First-principles data

## 5-layer stack of BN in Ab Bc Ca Ac Cb stacking, sites labeled bottom to top, uppercase for anions and lowercase for cations
rev-vdW-DF2 results
remark: not checked against measurements
average electrostatic potential at the atoms of layer 2 relative to those of layer 1 (layers numbered from the bottom): 162.9 mV
average electrostatic potential at the atoms of layer 3 relative to those of layer 2 (layers numbered from the bottom): 141.0 mV
average electrostatic potential at the atoms of layer 4 relative to those of layer 3 (layers numbered from the bottom): 5.1 mV
average electrostatic potential at the atoms of layer 5 relative to those of layer 4 (layers numbered from the bottom): 105.0 mV

## gaseous FeBr⁻, quintet, anion of: iron monobromide
ωB97X-D3(BJ) results
vibrational zero-point energy: 0.013 eV
vibrational constant ω_e: 212 cm-1

## reaction Rh(cod)(Cp)* + O* → Rh(cyclo[CH2CH2CHCHCH2CHCHCH])(Cp)* + OH* on Rh(111) precovered with 5.1 O per nm², 1.57 nm² cell, cod: 1,5-cyclooctadiene
RPBE//rev-vdW-DF2 results
ΔE‡ from the separately adsorbed reactants: 1.32 eV

## OSG (SiCOH) with two methyl groups per three Si atoms (modeled as Si27C18O45H54), reaction Si-O + H2 → Si-H + H-O of one molecule with one Si-O bond, precursor state, intact molecule beside a representative 1.61 Å bond in a 145° Si–O–Si bridge, target Si bound to 4 O, departing O to 2 Si
r²SCAN+rVV10 results
remark: the glass is a bond-switching model
Si–O distance for the scissile bond (attacked to departing atom): 1.61 angstrom
distance of the molecule's attacking hydrogen atom from the attacked silicon atom: 3.89 angstrom
H···H distance (attacking atom of the molecule to transferred atom): 0.75 angstrom
leaving O–transferred H separation: 4.63 angstrom

## Si(100)-(2×1):F with one F per dimer Si atom, recoil ejection of F from the surface, PKA: outermost F with 1 F–Si bond to the surface, E_PKA = 6.914 eV, direction: outward normal, cell: 1.18 nm², temperature: 0 K, one trajectory
r²SCAN molecular dynamics results
pull-back force on F at 6.73 fs: 4.15 eV/Å
pull-back force on F at 14.89 fs: 3.22 eV/Å
pull-back force on F at 25.39 fs: 1.98 eV/Å
pull-back force on F at 36.52 fs: 1.15 eV/Å
pull-back force on F at 52.98 fs: 0.49 eV/Å
pull-back force on F at 72.05 fs: 0.20 eV/Å

## an adlayer of EtCp on Al/Ni-terminated NiAl(110), 0.94 nm² cell
r²SCAN+rVV10//rev-vdW-DF2 results
remark: not checked against measurements
average formation energy per adsorbed species at 1.1 per square nanometre, relative to CH4 and H2 in the gas phase: 7.13 eV
average formation energy per adsorbed species at 2.1 per square nanometre, relative to CH4 and H2 in the gas phase: 7.23 eV
average formation energy per adsorbed species at 3.2 per square nanometre, relative to CH4 and H2 in the gas phase: 7.51 eV
average formation energy per adsorbed species at 4.3 per square nanometre, relative to CH4 and H2 in the gas phase: 7.61 eV

## GaN(10-10) surface without adsorbates, reaction NH3(g) → NH2* + H* (dissociative adsorption; NH2 goes to the Ga atom and H to the N atom) at two bonded surface atoms (bare Ga and bare N), periodic surface cell, 1.32 nm²
transition-state theory on ωB97M-V//r²SCAN+rVV10 results
remark: r2SCAN+rVV10 missed its lab check on barriers
common logarithm of the rate constant in s⁻¹ for the adsorbed reactant to cross the barrier at 700 °C: 9.0
common logarithm of the rate constant in s⁻¹ for the adsorbed reactant to cross the barrier at 900 °C: 9.7
common logarithm of the rate constant in s⁻¹ for the adsorbed reactant to cross the barrier at 1100 °C: 10.3

## near-interfacial V_O in an amorphous Al2O3/InGaZn4O7 bilayer, both layers amorphous, z = 1.4 Å into a-InGaZn4O7 (z = 0 at interface 2), bonding neighbors: 2 In, 2 Zn, E_F = 0 at the a-InGaZn4O7 VBM, O2 molecules as chemical potential reference
HISS results
remark: one site in one model; not checked against measurements
E_f (q = +1): 1.75 eV
E_f (q = 0): 4.34 eV

## the aqueous reaction CH3C(O)OOH + SiHF(GeH3)2 → CH3COOH + SiHF(GeH3)(OGeH3), undissociated molecules at 1 mol/L in pure water, no explicit solvent
ωB97M-V/C-PCM//B3LYP-D4 results
remark: checked against only a few measurements
Gibbs free energy of reaction at 25 °C: -455.5 kJ/mol

## the gas-phase dissociative electron attachment e⁻ + MoO(acac)2 → Mo(acac)2⁻ (rearranged) + O, acac: acetylacetonato
r²SCAN-D4//ωB97X-D3(BJ) results
remark: not checked against measurements; a ground state's spin is unsure
E_th (thermochemical, 0 K): 5.21 eV

## adlayer of Cp on Si/Ti-terminated C54-TiSi2(131) (axes a < b < c), cell cross-section 1.11 nm^2
optB88-vdW//rev-vdW-DF2 results
remark: not checked against measurements
average formation energy per adsorbed species at 0.9 per square nanometre, relative to CH4 and H2 in the gas phase: 3.80 eV
average formation energy per adsorbed species at 1.8 per square nanometre, relative to CH4 and H2 in the gas phase: 3.87 eV
average formation energy per adsorbed species at 2.7 per square nanometre, relative to CH4 and H2 in the gas phase: 4.34 eV
average formation energy per adsorbed species at 3.6 per square nanometre, relative to CH4 and H2 in the gas phase: 4.66 eV

## B1 MgO, oxygen–magnesium divacancy, charge -1, spin 1/2, about C4v symmetry, nucleus: O with 5 Mg at 1.99 to 2.06 Å, 4.81 Å from the atom with the most spin, mean of 4 alike
PBEsol on HSE06 geometries results
isotropic hyperfine interaction with the oxygen-17 nucleus: -8.66 MHz
¹⁷O axial hyperfine parameter b with A∥ = a + 2b: -1.52 MHz
¹⁷O C_Q: 1.24 MHz
net unpaired spin inside the atomic Voronoi polyhedron: 0.014 electrons

## WOF3* → WOF2* + F* on W(110)
r²SCAN+rVV10//rev-vdW-DF2 results
remark: the same calculation in rev-vdW-DF2 missed its lab check
forward barrier E_a,fwd, referenced to the adsorbed reactant: 0.82 eV

## (Ca, Hf)-codoped w-GaN with Ca on 8.33% and Hf on 8.33% of cation sites, fully relaxed, one Ga40Ca4Hf4N48 SQS, uniform switching through the layered hexagonal (P6_3/mmc) structure
HSE06 on r²SCAN+rVV10 geometries results
remark: not checked against measurements
energy barrier to polarisation reversal, ΔE_b: 347.0 meV per formula unit

## reaction Sc(Me-amd)Cp2* → ScCp2* + Me-amd* on Al/Sc-terminated Al3Sc(111), Me-amd: N,N'-dimethylacetamidinate
harmonic transition-state theory on rev-vdW-DF2 results
remark: this method missed its lab check on barriers; only an estimate, as no saddle converged
log10(k_1/s⁻¹), forward step, T = 200 °C: 10.0
log10(k_1/s⁻¹), forward step, T = 300 °C: 10.4
log10(k_1/s⁻¹), forward step, T = 400 °C: 10.7
log10 of the reverse rate constant in s⁻¹ at 300 °C, per site at unit coverages: 7.3
log10 of the reactive uptake coefficient per gas-surface collision at T = 300 °C: 0.0

## extra K atom in organosilicate glass (SiCOH) with one methyl group to each Si, +1 charge state, Fermi level at the middle of the gap, averaged over supercells using the most stable site in each
r2SCAN meta-GGA results
remark: not checked against measurements; the glass is a bond-switching model
incorporation energy with respect to bulk K: -1.41 eV
formation energy with μ_K set to the energy of an isolated K atom: -2.25 eV

## rearranged form of amorphous SiO2 with OH, after replacing 2.8 OH per nm² by F, reaction OH(surface) + 1/2 F2(g) → F(surface) + 1/2 O2(g) + 1/2 H2(g), 1.45 nm² cell
r²SCAN+rVV10 results
remark: not checked against measurements; one patch of a glass that a learned potential made
mean energy change of the reaction on going from zero to this coverage: -0.69 eV

## Cu (Fm-3m), (430) surface, unreconstructed, vicinal to (110)
RPBE on rescaled PBEsol geometries results
remark: not checked against measurements
electron work function: 4.16 eV
experiment: Cu (Fm-3m): work function = 4.65 eV (clean metal electrode)

## bare TiN(100), surface Ti atom (bonded to 5 N, and to Cl of the adsorbate; level with the adsorbate-free surface's top heavy atom) beside reacted SiMe3Cl (split into C3H9Si (on N and Ti) and Cl (on Ti)), coverage 0.86 per nm²
r²SCAN ΔSCF on r²SCAN+rVV10 geometries results
remark: its lab check passed, but had no case like this; its calibration, in a metal, may not carry over; other products may be lower
Fermi-referenced Ti 2p3/2 XPS binding energy calibrated to a single measured peak: 455.14 eV

## gas-phase dissociation CH2NMe2 → MeN=CH2 + CH3, parent molecule: dimethylaminomethyl radical
ωB97M-V//ωB97X-D3(BJ) results
remark: not checked against measurements
BDE(0 K): 0.88 eV

## amorphous InGaZnO4 of low density (4.75 g/cm³), O atom (neighbours Zn at 1.85 Å (which has 3 O), Zn at 1.91 Å (4 O), In at 2.17 Å (5 O); 2.7 Å from the defect) with the most spin in its sphere at interstitial H (charge 0; as H on metal; nearest metals Zn at 1.7 Å, Ga at 2.0 Å, Zn at 3.3 Å, Zn at 3.7 Å and In at 3.7 Å)
HSE06 on r²SCAN geometries results
remark: a learned potential made the glass; the structure isn't a minimum in HSE06; this form is never the stable one in HSE06
isotropic component of the ¹⁷O hyperfine tensor: -27.0 MHz
smallest-magnitude principal component of the oxygen-17 hyperfine interaction: 21.0 MHz
¹⁷O hyperfine tensor eigenvalue of second-largest magnitude: 22.0 MHz
largest-magnitude ¹⁷O A-tensor principal component: -123 MHz

## splitting of the SiF-Si bond by OH⁻ at a (111)-type corner atom of a water-solvated ten-atom silicon cage with dangling bonds saturated by hydrogen, 3 extra explicit H2O, [etchant] = 1 M, associative pathway
ωB97M-V/C-PCM//B3LYP-D4 results
remark: this method missed its lab check
Gibbs free energy of association of the separated reactants into the reactant complex at 25 °C: 41.1 kJ/mol
G_rel of the 1st TS (forming Si–O bond, 25 °C, zero at separated reactants): 50.6 kJ/mol
relative free energy ΔG of the adduct IM1 at 25 °C (separated reactants taken as zero): -24.3 kJ/mol
Gibbs energy of the 2nd intermediate with respect to the infinitely separated reactants at 25 °C (bond ruptured, new group attached to the centre): -10.5 kJ/mol
relative Gibbs energy of the third transition state (hydrogen transfer, 25 °C, separated reactants = 0): 4.3 kJ/mol
free energy of the product complex with respect to the isolated reactants at 25 °C: -91.9 kJ/mol

## H-covered Ge(110), neutral C atom on Ge's site, 1.36 nm² cell
ωB97M-V//r²SCAN+rVV10 results
remark: r2SCAN+rVV10 missed its lab check
surface segregation energy from the 6th atomic layer, negative if favorable: -1.63 eV
ΔE_seg from layer 6 to layer 2, negative when the atom prefers layer 2: -0.46 eV
E_seg (layer 6 → layer 3), negative if favorable: -0.11 eV
segregation energy from the sixth to the fourth atomic layer, negative if favourable: -0.04 eV

## atomic F adsorbed on a free sheet of graphene, adsorbate density 0.77 nm^-2
r²SCAN+rVV10 results
shortest bond from adsorbate F to surface C: 1.52 angstrom

## gaseous TaCl2Br3⁺, doublet, rearranged, cation of: tribromodichlorotantalum
ωB97X-D3(BJ) results
shortest Ta–Cl distance: 2.219 angstrom
shortest Ta–Br distance: 2.338 angstrom

## fluorinated (110) surface of rutile TiO2 carrying 5.2 F/nm² in terminal positions and 5.2 F/nm² in bridging positions, etch step *TiF2 + *O + HF(g) + HF(g) → *TiF2-F + *O-H + HF(g) (HF splitting its H-F bond over TiF2 and O, with a second HF as the proton's relay), site with one Ti initially coordinated to four O (1.86, 1.90, 1.90, 2.02 Å) and two F (1.97, 1.97 Å), 1.15 nm² surface cell
r²SCAN+rVV10 results
remark: sensitive to the slab's thickness; the surface is metastable, as it has a lower form
transition-state Bader charge of the reacting Ti atom: 2.40 e
transition-state Bader charge of the reacting O atom: -1.28 e

## amorphous oxide with a metal composition of In:Ga:Zn = 3:1:1, O atom (bonded to 2 In, 1 Ga and 1 Zn; 3.67 Å from the defect) at interstitial H (charge -1; as a hydroxyl; nearest metals In at 2.5 Å, Zn at 2.7 Å, In at 2.7 Å, In at 2.8 Å and Zn at 3.1 Å)
r2SCAN meta-GGA results
remark: not checked against measurements; a learned potential made the glass; it may ionize in a larger cell; metals trap two of the electrons, and in HSE06 such forms are almost never as stable as charge +1; without the cell's charged background, about 0.2 eV higher per unit of positive charge; with the core hole its sign may differ
O 1s BE shift (initial state only) vs. mean O BE of the defect-free film: 0.10 eV
O 1s binding energy shift in the initial-state approximation, relative to the same atom without the defect: -0.14 eV

## Pca2₁ HfO2, epitaxially strained to the (001) plane of the polar phase at 0% biaxial strain, in its own lowest-energy orientation
RPA@r²SCAN on r²SCAN+rVV10 geometries results
remark: not checked against measurements
energy relative to the polar orthorhombic Pca2_1 film: 0.0 meV per formula unit

## amorphous In-Ga-Zn oxide (In:Ga:Zn = 2:1:1), O atom (bonded to 3 In; 3.23 Å from the defect) at an O vacancy (charge 0; the missing O was bonded to 4 In; nearest metals In at 1.7 Å, In at 1.9 Å, In at 2.4 Å, In at 2.7 Å and In at 3.6 Å)
r2SCAN meta-GGA results
remark: not checked against measurements; a learned potential made the glass; with the core hole its sign may differ
O 1s BE shift (initial state only) vs. mean O BE of the defect-free film: -0.34 eV
O 1s binding energy shift in the initial-state approximation, relative to the same atom without the defect: 0.02 eV

## Rh_6 cluster on monolayer WS2, best structure from the search, no reaction with the substrate
rev-vdW-DF2 results
remark: the same calculation in r2SCAN+rVV10 missed its lab check
E_b = [n E_adatom/slab − E_cluster/slab − (n − 1) E_slab]/n: 1.06 eV
detachment energy of one atom to an isolated adatom: 1.69 eV
energy per metal atom referenced to the bulk phase of the metal: 2.06 eV
energy released per atom on forming the adsorbed cluster from free gas-phase atoms (positive if exothermic): 4.05 eV
splitting energy into 4-atom + 2-atom adsorbed clusters: 2.47 eV
splitting energy into 3-atom + 3-atom adsorbed clusters: 3.00 eV

## (0001) surface of β-Si3N4 with 6.0 OH and 6.0 NH groups per square nanometre, bis(ethylcyclopentadienyl)ruthenium adsorbed on a full inhibitor layer of bis(dimethylamino)dimethylsilane (bound by SiMe2(NMe2)2 + H* → SiC4H12N* + C2H7N; 2.0 per nm²), simulation cell cross-section 1.50 nm²
r²SCAN+rVV10 results
remark: not checked against measurements; the slab has a lower form
molecular adsorption energy, E(surface + molecule) − E(surface) − E(molecule): -0.59 eV

## hafnon (HfSiO4), oxygen divacancy, charge +1, spin 1/2, about C2v symmetry, nucleus: Hf with 7 O at 2.03 to 2.25 Å, 3.67 Å from the atom with the most spin, mean of 2 alike
DD-PBE0 on HSE06 geometries results
remark: hardly checked against measurements for such a metal; the orbital term is left out, and may be large; the isotropic part lacks core polarization
¹⁷⁷Hf isotropic hyperfine parameter a_iso: 37.2 MHz
¹⁷⁷Hf anisotropic hyperfine parameter b (A∥ = a + 2b): 4.96 MHz